{"formula": "NiCu2SiS4", "sg": "I-42m", "xc": "DFT-LDA", "remark": "not the ground state", "net magnetization [μB per atom]": 0.12}
{"formula": "IrRb4O4", "sg": "C2/m", "case": "using the Cs4IrO4 cell parameters", "xc": "DFT (PBEsol)", "net magnetization [μB per atom]": 0.33}
{"formula": "Mn2Sr3O8", "sg": "R-3m", "xc": "DFT (PBEsol)", "net magnetization [μB per atom]": 0.31}
{"formula": "TiAuCl6", "sg": "P-1", "xc": "PBEsol+SOC", "net magnetization [μB per atom]": 0.06}
{"formula": "CuSrO6I", "sg": "P312", "case": "+0.75% axial strain in the [1-100] direction", "xc": "optB88-vdW+U", "net magnetization [μB per atom]": 0.22}
{"formula": "Fe7MnN2", "sg": "I4/mmm", "xc": "rev-vdW-DF2", "remark": "not the ground state", "net magnetization [μB per atom]": 1.95}
{"formula": "RhKF6", "sg": "R-3", "xc": "PBEsol+SOC", "net magnetization [μB per atom]": 0.25}
{"formula": "TiO3", "sg": "P6_322", "case": "using the IrO3 cell parameters", "xc": "r2SCAN meta-GGA", "net magnetization [μB per atom]": 0.50}
{"formula": "AlB2-type manganese diboride", "xc": "r²SCAN+SOC", "net magnetization [μB per atom]": 0.00, "observed": "saturation moment per atom 0.0633 μB (AlB2 type)"}
{"formula": "Ni2TiSi2", "sg": "P4/mbm", "xc": "DFT (PBEsol)", "net magnetization [μB per atom]": 0.02}
{"formula": "NiTa", "sg": "P4/mmm", "case": "using the TaPt cell parameters", "xc": "HSE06 hybrid DFT", "net magnetization [μB per atom]": 0.23}
{"formula": "MnCaF6", "sg": "R-3", "case": "(0001) in-plane biaxial strain of +1.5%", "xc": "r²SCAN+rVV10", "remark": "doubtful: it relaxed to a cell whose proportions differ from the given one's by over 8%", "net magnetization [μB per atom]": 0.38}